First-principles data

Formula; Case; Functional; Remark; Adsorption energy (negative if bound) [eV]
H2Se adsorbed on Si(111), with one H on each top Si atom; coverage 0.87 per nm², intact; HSE06-D3//r²SCAN+rVV10; not checked against measurements; -0.20
HCl adsorbed on Mo(321) precovered with 9.0 Cl per nm²; 1.11 nm² cell; r²SCAN+rVV10//rev-vdW-DF2; the same calculation in rev-vdW-DF2 missed its lab check on clean surfaces; -0.23
acetic acid adsorbed on amorphous HfO2 with 6.7 F per nm²; adsorbed without dissociation, 0.84/nm²; RPA@PBEsol//r²SCAN+rVV10; "not checked against measurements; one small patch, and a learned potential made the glass; the surface is metastable, as it has a lower form; at best metastable, as a reacted form is lower in r2SCAN+rVV10; a bond of the surface opens"; -1.46
acetic acid adsorbed on α-cristobalite SiO2(101) with 4.9 F per nm²; coverage 0.61 per nm², intact; r²SCAN+rVV10; not checked against measurements; -0.55
SiH3(NMe2) adsorbed on Ru(0001), with a full layer of H in fcc hollows; adsorbed without dissociation, 0.99/nm²; rev-vdW-DF2; not checked against measurements; -0.42
tBuNH2 adsorbed on amorphous Al2O3 with 7.2 OH per nm²; adsorbed without dissociation, 0.90/nm²; r²SCAN+rVV10; "not checked against measurements; one small patch, and a learned potential made the glass; the surface is metastable, as it has a lower form"; -1.47
SiMe3(NMe2) adsorbed on Si0.5Ge0.5(100), with OH on each dimer's Si and H on its Ge, on alternate sides of the row; adsorbed without dissociation, 0.82/nm²; RPBE-D3//r²SCAN+rVV10; "not checked against measurements; one random arrangement of the alloy"; -0.83